DFT results

Compound; Symmetry; Case; Method; Remark; Result
SnBrI; Pnma; on the lattice of SnClI; rVV10; -; "mean distance to the nearest neighbour 2.999 Å; mean distance from the Br site to its 3 nearest neighbours 3.037 Å"
Cd3SeTe2; I-4m2, #119; on the lattice of Hg3SeTe2; DFT (PBEsol); -; "mean distance to the nearest neighbour 2.749 Å; mean distance from the Cd site to its 4 nearest neighbours 2.771 Å"
MnAl6; Cmcm, #63; -2.25% uniaxial strain along [001], other dimensions held; r2SCAN meta-GGA; -; "mean distance to the nearest neighbour 2.465 Å; shortest distance from Mn to its first shell of neighbours 2.404 Å; longest distance from Mn to its first shell of neighbours 2.619 Å"
Mg4La4BiAs3O2; Amm2, #38; on the lattice of Mg4La4BiSb3O2; r2SCAN meta-GGA; -; "mean distance to the nearest neighbour 2.610 Å; mean distance from the As site to its 9 nearest neighbours 3.167 Å"
MgTi2C; R-3m, #166; +3.6% shear strain between [11-20] and [0001]; r2SCAN meta-GGA; -; "mean distance to the nearest neighbour 2.351 Å; shortest distance from Mg to its first shell of neighbours 3.079 Å; longest distance from Mg to its first shell of neighbours 3.208 Å"
La2ZnSb4; P-4m2, #115; on the lattice of Y2ZnSb4; r2SCAN meta-GGA; -; "mean distance to the nearest neighbour 2.893 Å; mean distance from the La site to its 10 nearest neighbours 3.266 Å"
Co2Ni3Si10; Immm, #71; +2.4% biaxial strain in the (001) plane, other dimensions held; r2SCAN meta-GGA; -; "mean distance to the nearest neighbour 2.315 Å; shortest distance from Si to its first shell of neighbours 2.292 Å; longest distance from Si to its first shell of neighbours 2.778 Å"
CaCr2S4; P2/m, #10; spins up-up-down; DFT (PBEsol); -; mean distance to the nearest neighbour 2.427 Å
ZnCd4S4Se; P1, #1; -1.5% uniaxial strain along [010], other dimensions held; HSE06 hybrid DFT; -; "mean distance to the nearest neighbour 2.451 Å; shortest distance from S to its first shell of neighbours 2.344 Å; longest distance from S to its first shell of neighbours 2.545 Å"
CsSe3; P-1, #2; on the lattice of CsS3; DFT (PBEsol); -; "mean distance to the nearest neighbour 2.636 Å; mean distance from the Se site to its first shell of neighbours 2.373 Å"
FePt2Ni; P4/mmm, #123; +6.75% shear strain between [110] and [001]; r2SCAN meta-GGA; -; "mean distance to the nearest neighbour 2.588 Å; shortest distance from Ni to its first shell of neighbours 2.588 Å; longest distance from Ni to its first shell of neighbours 2.727 Å"
FeCo2Ga4; I4/mmm, #139; +2.4% biaxial strain in the (001) plane, other dimensions held; DFT (PBEsol); -; "mean distance to the nearest neighbour 2.478 Å; shortest distance from Ga to its first shell of neighbours 2.478 Å; longest distance from Ga to its first shell of neighbours 2.478 Å"
YBrClI; P-1, #2; +1% uniaxial strain along [010], other dimensions held; r²SCAN+D3(BJ); -; "mean distance to the nearest neighbour 2.863 Å; shortest distance from Cl to its first shell of neighbours 2.711 Å; longest distance from Cl to its first shell of neighbours 3.465 Å"
TaHg5; P4/mmm; on the lattice of TaAu5; DFT (PBEsol); -; "mean distance to the nearest neighbour 2.859 Å; mean distance from the Hg site to its 12 nearest neighbours 2.893 Å"
Cr4Mo3; C2/m, #12; +2.25% biaxial strain in the (001) plane, other dimensions held; r2SCAN meta-GGA; -; "mean distance to the nearest neighbour 2.586 Å; shortest distance from Mo to its first shell of neighbours 2.610 Å; longest distance from Mo to its first shell of neighbours 3.067 Å"
MnCo2Sn; Fm-3m; +1.5% biaxial strain in the (111) plane, other dimensions held; DFT (PBEsol); -; "mean distance to the nearest neighbour 2.551 Å; shortest distance from Co to its first shell of neighbours 2.548 Å; longest distance from Co to its first shell of neighbours 2.591 Å"
SOI2; P2_1/m, #11; on the lattice of SOBr2; r²SCAN+D3(BJ); -; "mean distance to the nearest neighbour 2.006 Å; mean distance from the I site to its first shell of neighbours 2.557 Å"
LaY2O4; Cmcm, #63; on the lattice of LaSc2O4; r2SCAN meta-GGA; -; "mean distance to the nearest neighbour 2.189 Å; mean distance from the Y site to its 6 nearest neighbours 2.213 Å"
ZnS; R3m; on the lattice of ZnSe; HSE06 hybrid DFT; -; "mean distance to the nearest neighbour 2.466 Å; mean distance from the S site to its 4 nearest neighbours 2.469 Å"
CdPb4Se5; I4/mmm; on the lattice of CdSn4Se5; DFT (PBEsol); -; "mean distance to the nearest neighbour 2.859 Å; mean distance from the Pb site to its 6 nearest neighbours 2.966 Å"
MnCu3Zn4; P4/mmm, #123; +1.5% biaxial strain in the (100) plane, other dimensions held; DFT (PBEsol); -; "mean distance to the nearest neighbour 2.583 Å; shortest distance from Zn to its first shell of neighbours 2.577 Å; longest distance from Zn to its first shell of neighbours 2.739 Å"
Sn2MnSe3S3; Cm, #8; +1.5% biaxial strain in the (001) plane, other dimensions held; r²SCAN+rVV10; -; "mean distance to the nearest neighbour 2.530 Å; shortest distance from Se to its first shell of neighbours 2.524 Å; longest distance from Se to its first shell of neighbours 2.682 Å"
CuAuAgIn; F-43m, #216; on the lattice of PdAuAgIn; r2SCAN meta-GGA; -; "mean distance to the nearest neighbour 2.832 Å; mean distance from the Cu site to its 8 nearest neighbours 2.832 Å"
Cr7Ge; Pm-3, #200; +1% biaxial strain in the (111) plane; r2SCAN meta-GGA; doubtful; "mean distance to the nearest neighbour 2.307 Å; shortest distance from Cr to its first shell of neighbours 2.234 Å"